Relaxed structures from a DFT study of a free-standing (111) film of 5 cation layers cut from rhombohedral (R3) HfO2; indexed on a 5.1 × 5.1 × 5.1 Å cell, with 1 × (F⁻ added on the positive face and O replaced by F on the negative face) per 44 Å² cell

They can include metastable forms, forms that only their symmetry keeps from distorting, and reference structures, such as a clean host or a free molecule. Many lattices were held, and may come from another functional. Learned potentials proposed many of the starting structures, and made any amorphous part.

A film (2 F, 20 Hf and 39 O atoms), relaxed in r2SCAN+rVV10:
61
Lattice="7.1319 0 0 3.5659 6.1764 0 0 0 28.6" pbc="T T F"
F 7.802 5.491 6.99
O 5.406 3.583 7.341
O 8.804 2.998 7.499
O 3.67 5.926 7.55
O 3.648 1.617 8.013
Hf 3.549 3.815 8.06
Hf 5.39 0.614 8.291
Hf 1.64 1.044 8.331
Hf 7.103 3.956 8.303
O 6.893 1.908 8.848
O 8.967 4.963 9.13
O 5.986 5.535 9.178
O 4.076 3.554 9.973
O 1.821 1.682 10.284
O 5.086 1.023 10.359
O 7.185 3.834 10.5
O 3.619 5.952 10.953
Hf 6.963 1.824 11.084
Hf 5.338 4.875 11.131
Hf 8.727 5.165 11.205
Hf 3.516 2.049 11.352
O 6.895 6.111 11.913
O 5.426 2.944 12.037
O 2.257 3.522 12.158
O 7.536 1.676 13.069
O 9.122 5.953 13.098
O 4.851 5.065 13.211
O 3.633 2.009 13.462
O 7.245 4.15 14.03
Hf 5.217 3.276 14.143
Hf 3.811 0.039 14.172
Hf 1.753 2.882 14.163
Hf 0.03 0.051 14.336
O 1.963 0.862 14.857
O 3.257 4.15 14.994
O 5.454 1.217 15.095
O 5.579 3.859 16.043
O 8.303 2.792 16.216
O 7.26 5.894 16.321
O 0.129 0.085 16.488
Hf 2.023 0.963 17.015
O 3.746 2.138 16.999
Hf 3.845 4.166 17.144
Hf 5.352 0.806 17.237
Hf 7.168 4.057 17.358
O 9.097 4.902 17.802
O 6.428 2.274 18.119
O 5.397 5.235 18.141
O 1.868 1.735 18.859
O 4.588 0.578 19.198
O 3.625 3.744 19.213
O 7.238 4.228 19.499
O 7.116 0.126 20.001
Hf 7.239 2.142 20.049
Hf 9.192 4.865 19.971
Hf 3.436 1.859 20.287
Hf 5.246 4.878 20.257
O 5.416 2.769 20.814
O 8.856 3.012 21
O 2.695 0.181 21.113
F 3.645 4.576 21.61
